First-principles data

(110)-oriented B1 lead(II) selenide surface, t$_{film}$ = 8.8 Å by r²SCAN -> ionization potential 4.78 eV
(110)-oriented CuIn$_4$ surface in Ccce, t$_{film}$ = 10.9 Å by PET-MAD-S 1.6 (machine-learned potential) -> surface energy 0.61 J/m2